{"formula": "MgSc4Ag2Zn", "sg": "R-3m", "case": "substitutional Pb on the Mg site (Pb_Mg), 1 out of 4", "xc": "r2SCAN meta-GGA", "substitutional energy [eV]": -1.13}
{"formula": "Zr2BiAs", "sg": "P63/mmc", "case": "substitutional Pb on the Bi site (Pb_Bi), 1 out of 8", "xc": "HSE06 hybrid DFT", "substitutional energy [eV]": 0.77}
{"formula": "Bi2Se3O10", "sg": "C2/c", "case": "substitutional Au on the Se site (Au_Se) (4-fold site), 1 out of 6", "xc": "MS1", "remark": "doubtful: it includes the strain energy of another functional's geometry", "substitutional energy [eV]": 5.62}
{"formula": "Pt4S3Te5", "sg": "P3m1", "case": "substitutional I on the Te site (I_Te) (site 2 of 5), 1 out of 20", "xc": "PET-OMat-S (machine-learned potential)", "remark": "doubtful: it includes the strain energy of another functional's geometry", "substitutional energy [eV]": 0.84}